First-principles data

When a (010)-oriented monoclinic KO₃Cl surface (11.2 Å thin film) is calculated with PBE+D3, the ionization potential is 6.77 eV. When a (101̄0)-oriented wurtzite AlN surface (8.1 Å thin film) is calculated with PBE, the ionization potential is 5.61 eV. When AlN (P63mc) is measured, the ionisation energy is 9.5 eV (air-exposed epitaxial film, unchanged after sputter and anneal, synchrotron ARUPS). We ran LAK on a nanosheet of InBi₂SbTe₆ (remark: doubtful) and found that its ionization potential is 5.17 eV. When the (100) surface of Li3PS2Se2 (P-421m) (6.2 Å film) is calculated with r2SCAN, the ionization potential is 6.18 eV. We ran LDA on a nanosheet of Ge₆Te₅S and found that its ionization potential is 4.32 eV. We ran PW91 on a (101̄1)-oriented SnLi₂N₂ surface (No. 164) (5.1 Å thin film) and found that its ionization potential is 3.71 eV. We ran PBE+D3(BJ) on a nanosheet of Sn₂HfSe₆ (No. 12) (1-layer) and found that its ionization potential is 5.82 eV. We ran LDA on a nanosheet of MoW₂S₅Se (No. 8) (number of layers: 2) (remark: doubtful) and found that its ionization potential is 5.68 eV. We ran LDA on a (001)-oriented ZnMgO₂ surface (No. 141) (6.4 Å thin film) and found that its ionization potential is 4.85 eV. When a (100)-oriented Al₃P₂As surface (No. 44) (5.9 Å thin film) is calculated with PBE+D3(BJ), the ionization potential is 5.61 eV. When a (010)-oriented SnSi₂Ge₃ surface (No. 44) (H-passivated thin film, t = 12.1 Å) is calculated with AM05, the ionization potential is 4.02 eV. We ran PBE on a nanosheet of SbGaSe₂S and found that its ionization potential is 5.49 eV. When a (100)-oriented α-CdSO₄ surface (6.5 Å thin film) is calculated with r2SCANh+D4, the ionization potential is 8.59 eV. When a nanosheet of MoSeTe (No. 31) (number of layers: 2) is calculated with r2SCAN+D3(BJ) (remark: doubtful), the ionization potential is 5.08 eV. When a nanosheet of HgSnSe₂ (No. 8) (number of layers: 2) is calculated with PBE+D3, the ionization potential is 5.39 eV. When the (110) surface plane of orthorhombic tridymite (SiO₂) (No. 20) (13.2 Å thin film) is calculated with PBE, the ionization potential is 6.49 eV. As measured, SiO2 (amorphous) has an ionisation energy of 9.4 eV. We ran WC on a (112̄0)-oriented Hg₂SSe surface (No. 156) (8.5 Å thin film) and found that its ionization potential is 5.57 eV. When a (0001)-oriented β-Ge₃N₄ surface (4.6 Å thin film) is calculated with HSE06@PBE, the ionization potential is 6.90 eV. We ran HSE06 on a (112̄0)-oriented GaInP₂ surface (No. 156) (6.1 Å thin film) and found that its ionization potential is 5.95 eV. When a nanosheet of ZrNCl (No. 166) (1-layer) is calculated with vdW-DF-cx, the ionization potential is 6.77 eV. We ran PBE0@PBE on a (112̄0)-oriented Li₂Ba₂CS surface (No. 187) (8.3 Å thin film) and found that its ionization potential is 2.93 eV. When a nanosheet of Bi₃SbSeTe₅ (No. 8) (number of layers: 2) is calculated with r2SCAN+D3(BJ) (remark: doubtful), the ionization potential is 4.90 eV. When a nanosheet of Bi₂Te₃ (No. 166) (number of layers: 2) is calculated with LDA, the ionization potential is 5.24 eV. Experimentally, Bi2Te3 (R-3m) has an ionisation energy of 5.3 eV (photoemission threshold). When a (110)-cut slab of PtVSi (film thickness ~8 Å, plane indexed on the ordered lattice, Pb replacing the outermost Si atoms) is calculated with PBE, the ionization potential is 4.42 eV. When a nanosheet of In₂TeSe (No. 186) (1-layer) is calculated with LDA+SOC (remark: doubtful), the ionization potential is 5.21 eV. We ran LDA on a nanosheet of MoWSe₄ (No. 59) (number of layers: 4) and found that its ionization potential is 5.31 eV. We ran PBEsol on the (110) surface of fluorite CdF2 (Fm-3m) (3.8 Å film) and found that its ionization potential is 7.84 eV. Measurements on CdF2 (Fm-3m) find an ionisation energy of 11.7 eV (photoemission threshold, UPS). When a nanosheet of Pd₂TeSe₃ (No. 4) (1-layer) is calculated with optB88-vdW (remark: doubtful), the ionization potential is 5.32 eV. When a nanosheet of Sb₂STe₂ (No. 160) (number of layers: 2) is calculated with HSE06@PBE (remark: doubtful), the ionization potential is 5.79 eV. We ran PBE on a (112̄0)-oriented Sn₂STe surface (No. 166) (4.3 Å thin film) and found that its ionization potential is 4.74 eV. We ran r2SCAN+D4 on a (112̄0)-oriented 3R-GaCuO₂ surface (5.9 Å thin film) and found that its ionization potential is 4.81 eV. We ran PBE+D3(BJ) on a nanosheet of Ga₃In₃S₂Se₄ (No. 8) (1-layer) (remark: doubtful) and found that its ionization potential is 6.02 eV.